First-principles data

r²SCAN ΔSCF on r²SCAN+rVV10 geometries run on pristine (001) facet of m-HfO2, surface Hf atom (bonded to 5 O, and to 2 O of the adsorbate; 1.1 Å below the adsorbate-free surface's top heavy atom) beside reacted acetic acid (split into C2H3O (on Hf and O) and OH (on Hf)), surface coverage 0.95 nm⁻² (remark: its lab check passed, but had no case like this; the surface is metastable, as it has a lower form; its calibration, in a metal, may not carry over; other products may be lower; less sure for a transition metal in a compound) finished: Hf 4f7/2 XPS peak position on a binding-energy scale zeroed at the adsorbate-free surface's vacuum level and calibrated with one measured line = 22.26 eV